Task: estimate the HSE result for Au on Al's site in α-Al2O3 (R-3c) (net spin 1 μB at charge +1 and 2 μB at charge 0) (remark: such values missed their lab check).
Answer: reorganisation energy λ for q = +1, starting at the q = 0 equilibrium geometry 1.32 eV, dimensionless Huang–Rhys coupling constant S for the defect relaxing in charge state +1 from its charge 0 geometry 22, effective vibrational energy ħΩ of the charge +1 state along the +1/0 configuration coordinate 51 meV, reorganisation energy λ for q = 0, starting at the q = +1 equilibrium geometry 1.48 eV, dimensionless Huang–Rhys coupling constant S for the defect relaxing in charge state 0 from its charge +1 geometry 25 and effective vibrational energy ħΩ of the charge 0 state along the +1/0 configuration coordinate 50 meV

Task: estimate the HSE result for Sc on Si's site next to a vacancy of Si in 4H-SiC (P63mc) (on the hexagonal site of Si and the quasi-cubic site of Si, net spin 2 μB at charge -1 and 3 μB at charge -2, in a metastable form at charge -1) (remark: the same atoms are lower as another defect; may be a broken-symmetry spin state; the spin is unsure; the pair isn't bound at some charges; such values missed their lab check).
Answer: reorganisation energy λ for q = -1, starting at the q = -2 equilibrium geometry 0.23 eV, dimensionless Huang–Rhys coupling constant S for the defect relaxing in charge state -1 from its charge -2 geometry 3.4, effective vibrational energy ħΩ of the charge -1 state along the -1/-2 configuration coordinate 55 meV, reorganisation energy λ for q = -2, starting at the q = -1 equilibrium geometry 0.24 eV, dimensionless Huang–Rhys coupling constant S for the defect relaxing in charge state -2 from its charge -1 geometry 3.4 and effective vibrational energy ħΩ of the charge -2 state along the -1/-2 configuration coordinate 55 meV

Task: estimate the r²SCAN result for interstitial W in monoclinic HfO2 (P21/c) (net spin 1 μB at charge +5 and 0 μB at charge +4) (remark: the spin is unsure; an unsure charge correction; such values missed their lab check).
Answer: reorganisation energy λ for q = +5, starting at the q = +4 equilibrium geometry 0.78 eV, dimensionless Huang–Rhys coupling constant S for the defect relaxing in charge state +5 from its charge +4 geometry 18, effective vibrational energy ħΩ of the charge +5 state along the +5/+4 configuration coordinate 35 meV, reorganisation energy λ for q = +4, starting at the q = +5 equilibrium geometry 0.79 eV, dimensionless Huang–Rhys coupling constant S for the defect relaxing in charge state +4 from its charge +5 geometry 18 and effective vibrational energy ħΩ of the charge +4 state along the +5/+4 configuration coordinate 35 meV

Task: estimate the HSE result for the Al_{Ga}-Li_{Zn} complex in InGaZnO₄ (indium gallium zinc oxide) (No. 10) (ordered cation arrangement, net magnetization 1 μB (q = 0), 0 μB (q = -1)) (remark: the pair isn't bound at some charges; from an extrapolated curve; such values missed their lab check).
Answer: reorganisation energy λ for q = 0, starting at the q = -1 equilibrium geometry 0.94 eV and dimensionless Huang–Rhys coupling constant S for the defect relaxing in charge state 0 from its charge -1 geometry 25

Task: estimate the HISS result for C_{O} in monoclinic ZrO₂ (O site surrounded by 3 Zr atoms averaging 2.09 Å away, m_tot(q = +6) = 0 μB, m_tot(q = +5) = 1 μB) (remark: it has rearranged away from the named sites; one charge is never the lowest (negative U); an unsure charge correction; such values missed their lab check).
Answer: reorganisation energy λ for q = +6, starting at the q = +5 equilibrium geometry 2.32 eV, dimensionless Huang–Rhys coupling constant S for the defect relaxing in charge state +6 from its charge +5 geometry 43, effective vibrational energy ħΩ of the charge +6 state along the +6/+5 configuration coordinate 52 meV, reorganisation energy λ for q = +5, starting at the q = +6 equilibrium geometry 1.69 eV, dimensionless Huang–Rhys coupling constant S for the defect relaxing in charge state +5 from its charge +6 geometry 29 and effective vibrational energy ħΩ of the charge +5 state along the +6/+5 configuration coordinate 55 meV

Q: What does DD-r2SCAN give for Rh_{Hf} in HfZrO₄ (hafnium zirconium oxide) (No. 7) (total magnetization (μB): 1 for q = -2, 0 for q = -3, metastable minimum for q = -3) (remark: a lower electronic state was found; such values missed their lab check)?
A: The reorganisation energy λ for q = -2, starting at the q = -3 equilibrium geometry is 1.35 eV and the reorganisation energy λ for q = -3, starting at the q = -2 equilibrium geometry is 1.38 eV.

Task: estimate the HSE result for the Zn_{Ga}-V_{As} complex in zinc-blende GaAs (No. 216) (net magnetization 1 μB (q = -1), 0 μB (q = -2)) (remark: one charge is never the lowest (negative U); such values missed their lab check).
Answer: reorganisation energy λ for q = -1, starting at the q = -2 equilibrium geometry 0.39 eV and reorganisation energy λ for q = -2, starting at the q = -1 equilibrium geometry 0.48 eV

Task: estimate the HISS result for Zn on Si's site next to Zn on Si's site in diamond cubic Si (Fd-3m) (net spin 2 μB at charge 0 and 1 μB at charge -1) (remark: the spin is unsure; such values missed their lab check).
Answer: reorganisation energy λ for q = 0, starting at the q = -1 equilibrium geometry 0.07 eV, dimensionless Huang–Rhys coupling constant S for the defect relaxing in charge state 0 from its charge -1 geometry 3.3, effective vibrational energy ħΩ of the charge 0 state along the 0/-1 configuration coordinate 21 meV, reorganisation energy λ for q = -1, starting at the q = 0 equilibrium geometry 0.08 eV, dimensionless Huang–Rhys coupling constant S for the defect relaxing in charge state -1 from its charge 0 geometry 3.5 and effective vibrational energy ħΩ of the charge -1 state along the 0/-1 configuration coordinate 23 meV

Task: estimate the r²SCAN result for Pᵢ in 3C-GaP (total magnetization (μB): 0 for q = +1, 1 for q = 0, metastable minimum for q = 0) (remark: such values missed their lab check).
Answer: reorganisation energy λ for q = +1, starting at the q = 0 equilibrium geometry 0.56 eV, dimensionless Huang–Rhys coupling constant S for the defect relaxing in charge state +1 from its charge 0 geometry 40, effective vibrational energy ħΩ of the charge +1 state along the +1/0 configuration coordinate 14 meV, reorganisation energy λ for q = 0, starting at the q = +1 equilibrium geometry 0.24 eV, dimensionless Huang–Rhys coupling constant S for the defect relaxing in charge state 0 from its charge +1 geometry 16 and effective vibrational energy ħΩ of the charge 0 state along the +1/0 configuration coordinate 13 meV

Task: estimate the HISS result for Pt_{Ti} in rutile TiO₂ (No. 136) (net magnetization 2 μB (q = +2), 1 μB (q = +1)) (remark: the spin is unsure; depends on the cell's size; such values missed their lab check).
Answer: reorganisation energy λ for q = +2, starting at the q = +1 equilibrium geometry 0.99 eV, dimensionless Huang–Rhys coupling constant S for the defect relaxing in charge state +2 from its charge +1 geometry 23, effective vibrational energy ħΩ of the charge +2 state along the +2/+1 configuration coordinate 36 meV, reorganisation energy λ for q = +1, starting at the q = +2 equilibrium geometry 1.15 eV, dimensionless Huang–Rhys coupling constant S for the defect relaxing in charge state +1 from its charge +2 geometry 27 and effective vibrational energy ħΩ of the charge +1 state along the +2/+1 configuration coordinate 36 meV

Task: estimate the r²SCAN result for Taᵢ in wurtzite GaN (total magnetization (μB): 1 for q = +2, 0 for q = +1, metastable minimum for q = +1) (remark: the same atoms are lower as another defect; one charge would lose its carrier to a band; such values missed their lab check).
Answer: reorganisation energy λ for q = +2, starting at the q = +1 equilibrium geometry 0.54 eV

Q: What does HSE give for V_{Si} in zircon (ZrSiO₄) (total magnetization (μB): 1 for q = -1, 0 for q = -2, metastable minimum for q = -1) (remark: one charge is never the lowest (negative U); such values missed their lab check)?
A: The reorganisation energy λ for q = -1, starting at the q = -2 equilibrium geometry is 1.74 eV, the dimensionless Huang–Rhys coupling constant S for the defect relaxing in charge state -1 from its charge -2 geometry is 57, the effective vibrational energy ħΩ of the charge -1 state along the -1/-2 configuration coordinate is 27 meV, the reorganisation energy λ for q = -2, starting at the q = -1 equilibrium geometry is 1.80 eV, the dimensionless Huang–Rhys coupling constant S for the defect relaxing in charge state -2 from its charge -1 geometry is 44 and the effective vibrational energy ħΩ of the charge -2 state along the -1/-2 configuration coordinate is 37 meV.

Q: What does DD-r2SCAN give for Ga on Si's site next to a vacancy of Ge in zinc-blende SiGe (F-43m) (an ordered alloy, net spin 0 μB at charge +1 and 1 μB at charge 0) (remark: the same atoms are lower as another defect; such values missed their lab check)?
A: The reorganisation energy λ for q = +1, starting at the q = 0 equilibrium geometry is 0.10 eV, the dimensionless Huang–Rhys coupling constant S for the defect relaxing in charge state +1 from its charge 0 geometry is 9.8, the effective vibrational energy ħΩ of the charge +1 state along the +1/0 configuration coordinate is 11 meV, the reorganisation energy λ for q = 0, starting at the q = +1 equilibrium geometry is 0.10 eV, the dimensionless Huang–Rhys coupling constant S for the defect relaxing in charge state 0 from its charge +1 geometry is 11 and the effective vibrational energy ħΩ of the charge 0 state along the +1/0 configuration coordinate is 10 meV.

Task: estimate the HISS result for Re on Al's site in wurtzite AlN (P63mc) (net spin 4 μB at charge 0 and 5 μB at charge -1, in a metastable form at charge 0) (remark: such values missed their lab check).
Answer: reorganisation energy λ for q = 0, starting at the q = -1 equilibrium geometry 0.95 eV, dimensionless Huang–Rhys coupling constant S for the defect relaxing in charge state 0 from its charge -1 geometry 33, effective vibrational energy ħΩ of the charge 0 state along the 0/-1 configuration coordinate 24 meV, reorganisation energy λ for q = -1, starting at the q = 0 equilibrium geometry 1.00 eV, dimensionless Huang–Rhys coupling constant S for the defect relaxing in charge state -1 from its charge 0 geometry 33 and effective vibrational energy ħΩ of the charge -1 state along the 0/-1 configuration coordinate 25 meV

Task: estimate the HSE result for Sr on La's site in rhombohedral LaAlO3 (R-3c) (net spin 1 μB at charge 0 and 0 μB at charge -1) (remark: from an extrapolated curve; such values missed their lab check).
Answer: reorganisation energy λ for q = 0, starting at the q = -1 equilibrium geometry 0.81 eV and dimensionless Huang–Rhys coupling constant S for the defect relaxing in charge state 0 from its charge -1 geometry 26

Q: What does r²SCAN give for Ag_{Si} in α-quartz SiO₂ (net magnetization 2 μB (q = +1), 1 μB (q = 0)) (remark: the same atoms are lower as another defect; one charge would lose its carrier to a band; from an extrapolated curve; such values missed their lab check)?
A: The reorganisation energy λ for q = +1, starting at the q = 0 equilibrium geometry is 0.50 eV and the dimensionless Huang–Rhys coupling constant S for the defect relaxing in charge state +1 from its charge 0 geometry is 16.

Q: What does HISS give for N on O's site in cubic Y2O3 (Ia-3) (net spin 2 μB at charge +3 and 1 μB at charge +2) (remark: it has rearranged away from the named sites; one charge is never the lowest (negative U); such values missed their lab check)?
A: The reorganisation energy λ for q = +3, starting at the q = +2 equilibrium geometry is 1.45 eV, the dimensionless Huang–Rhys coupling constant S for the defect relaxing in charge state +3 from its charge +2 geometry is 33, the effective vibrational energy ħΩ of the charge +3 state along the +3/+2 configuration coordinate is 40 meV, the reorganisation energy λ for q = +2, starting at the q = +3 equilibrium geometry is 1.43 eV, the dimensionless Huang–Rhys coupling constant S for the defect relaxing in charge state +2 from its charge +3 geometry is 34 and the effective vibrational energy ħΩ of the charge +2 state along the +3/+2 configuration coordinate is 38 meV.

Task: estimate the DD-r2SCAN result for Oᵢ in hexagonal La₂O₃ (net magnetization 1 μB (q = +1), 0 μB (q = 0)) (remark: one charge is never the lowest (negative U); from an extrapolated curve; such values missed their lab check).
Answer: reorganisation energy λ for q = +1, starting at the q = 0 equilibrium geometry 1.13 eV and dimensionless Huang–Rhys coupling constant S for the defect relaxing in charge state +1 from its charge 0 geometry 42

Q: What does DD-r2SCAN give for the Hᵢ-Oᵢ complex in bixbyite In₂O₃ (total magnetization (μB): 0 for q = +1, 1 for q = 0, metastable minimum for q = +1) (remark: a lower electronic state was found; one charge is never the lowest (negative U); such values missed their lab check)?
A: The reorganisation energy λ for q = +1, starting at the q = 0 equilibrium geometry is 2.78 eV.

Q: What does HSE give for Mg_{Sn} in rutile SnO₂ (No. 136) (net magnetization 3 μB (q = +1), 2 μB (q = 0)) (remark: the same atoms are lower as another defect; the spin is unsure; from an extrapolated curve; such values missed their lab check)?
A: The reorganisation energy λ for q = +1, starting at the q = 0 equilibrium geometry is 0.93 eV and the dimensionless Huang–Rhys coupling constant S for the defect relaxing in charge state +1 from its charge 0 geometry is 25.

Q: What does HSE give for Pd_{C} in C (No. 227) (net magnetization 2 μB (q = 0), 3 μB (q = -1)) (remark: the spin is unsure; such values missed their lab check)?
A: The reorganisation energy λ for q = 0, starting at the q = -1 equilibrium geometry is 0.22 eV, the dimensionless Huang–Rhys coupling constant S for the defect relaxing in charge state 0 from its charge -1 geometry is 5.3, the effective vibrational energy ħΩ of the charge 0 state along the 0/-1 configuration coordinate is 40 meV, the reorganisation energy λ for q = -1, starting at the q = 0 equilibrium geometry is 0.20 eV, the dimensionless Huang–Rhys coupling constant S for the defect relaxing in charge state -1 from its charge 0 geometry is 5.2 and the effective vibrational energy ħΩ of the charge -1 state along the 0/-1 configuration coordinate is 38 meV.

Task: estimate the DD-r2SCAN result for Taᵢ in β-Si₃N₄ (No. 176) (total magnetization (μB): 0 for q = -1, 1 for q = -2, metastable minimum for q = -1) (remark: one charge is never the lowest (negative U); a lower electronic state was found; the same atoms are lower as another defect; such values missed their lab check).
Answer: reorganisation energy λ for q = -1, starting at the q = -2 equilibrium geometry 0.60 eV, dimensionless Huang–Rhys coupling constant S for the defect relaxing in charge state -1 from its charge -2 geometry 11, effective vibrational energy ħΩ of the charge -1 state along the -1/-2 configuration coordinate 44 meV, reorganisation energy λ for q = -2, starting at the q = -1 equilibrium geometry 0.59 eV, dimensionless Huang–Rhys coupling constant S for the defect relaxing in charge state -2 from its charge -1 geometry 9.9 and effective vibrational energy ħΩ of the charge -2 state along the -1/-2 configuration coordinate 46 meV

Task: estimate the HSE result for Co_{Ti} in antiferrodistortive SrTiO₃ (net magnetization 4 μB (q = -1), 3 μB (q = -2)) (remark: depends on the cell's size; may include a distortion of the host itself; such values missed their lab check).
Answer: reorganisation energy λ for q = -1, starting at the q = -2 equilibrium geometry 0.93 eV, dimensionless Huang–Rhys coupling constant S for the defect relaxing in charge state -1 from its charge -2 geometry 18, effective vibrational energy ħΩ of the charge -1 state along the -1/-2 configuration coordinate 43 meV, reorganisation energy λ for q = -2, starting at the q = -1 equilibrium geometry 1.01 eV, dimensionless Huang–Rhys coupling constant S for the defect relaxing in charge state -2 from its charge -1 geometry 18 and effective vibrational energy ħΩ of the charge -2 state along the -1/-2 configuration coordinate 46 meV

Task: estimate the r²SCAN result for Ge_{Mg} in B1 MgO (net magnetization 0 μB (q = +2), 1 μB (q = +1)) (remark: one charge is never the lowest (negative U); such values missed their lab check).
Answer: reorganisation energy λ for q = +2, starting at the q = +1 equilibrium geometry 1.98 eV, dimensionless Huang–Rhys coupling constant S for the defect relaxing in charge state +2 from its charge +1 geometry 26, effective vibrational energy ħΩ of the charge +2 state along the +2/+1 configuration coordinate 74 meV, effective vibrational energy ħΩ of the charge +1 state along the +2/+1 configuration coordinate 67 meV and spectral width of the emission at T = 0 K (h⁺ capture, initial q = +1) 0.84 eV